Calculated properties

Within ωB97M-V//ωB97X-D3(BJ), the gas-phase DI channel e⁻ + CoCl(CO)3 → 2e⁻ + Co(CO)3⁺ + Cl (remark: not checked against measurements; a ground state's spin is unsure) is found to have a thermochemical threshold at 0 K of 10.49 eV. Within B2GP-PLYP-D3(BJ)//ωB97X-D3(BJ), O⁺ fragment ion production via e⁻ + SO2(OH) → SO(OH) + O⁺ + 2e⁻ in the gas phase (remark: not checked against measurements) is found to have a thermochemical threshold at 0 K of 17.33 eV. the gas-phase ion-pair formation e⁻ + SnCl3(NMe2) → SnCl2(NMe2)⁺ + Cl⁻ + e⁻ was studied in PBE0-D3(BJ)//ωB97X-D3(BJ) (remark: not checked against measurements), where its thermochemical threshold at 0 K equals 7.68 eV. Within ωB97M-V//ωB97X-D3(BJ), the gas-phase ion-pair formation e⁻ + HfCp → Hf⁺ + Cp⁻ + e⁻ (remark: not checked against measurements; spin-contaminated; an atom's spin-orbit lowering may be too small) is found to have a thermochemical threshold at 0 K of 8.87 eV.